{"formula": "(11-20)-oriented NaLiBe2As2 surface", "sg": "P-3m1, no. 164", "case": "7.6 Å film", "xc": "PBEsol", "electron affinity [eV]": 3.14}
{"formula": "TlInF3", "sg": "C2/m", "case": "(110) surface, 12.5 Å film", "xc": "HSEsol", "electron affinity [eV]": 3.06}
{"formula": "(100)-oriented Cs2TlCl5 surface", "sg": "I4mm, no. 107", "case": "11.6 Å film", "xc": "SOGGA", "electron affinity [eV]": 4.56}
{"formula": "(100)-oriented arsenopyrite-type FeAsSe surface", "case": "10.7 Å film", "xc": "r2SCAN+rVV10", "electron affinity [eV]": 4.85}
{"formula": "(11-20)-oriented YAuSi surface", "sg": "P63mc, no. 186", "case": "4.3 Å film", "xc": "MVS", "electron affinity [eV]": 3.75}
{"formula": "(001)-oriented CoVO4 surface", "sg": "C2/m, no. 12", "case": "17.8 Å film", "xc": "HISS", "electron affinity [eV]": 5.02}
{"formula": "strontium dithionate", "sg": "R3, no. 146", "case": "freestanding sheet, 2 layers", "xc": "PBEsol+D3(BJ)", "electron affinity [eV]": 2.24}
{"formula": "PtOF2", "sg": "Pca21, no. 29", "case": "freestanding sheet, 1 layer", "xc": "LDA", "electron affinity [eV]": 8.61}
{"formula": "SmTlS2", "sg": "R-3m", "case": "(11-20) surface, 4.1 Å film", "xc": "r2SCAN", "electron affinity [eV]": 4.63}
{"formula": "(11-20)-oriented Mg2STe surface", "sg": "R3m, no. 160", "case": "10.6 Å film", "xc": "HSE06", "electron affinity [eV]": 3.01}
{"formula": "(010)-oriented SnSiGe2 surface", "sg": "Pmc21, no. 26", "case": "21.3 Å film, hydrogen-capped", "xc": "r2SCAN", "electron affinity [eV]": 3.85}
{"formula": "CaCu2S2", "sg": "P-3m1", "case": "(11-20) surface, 3.8 Å film", "xc": "EV93", "electron affinity [eV]": 2.27}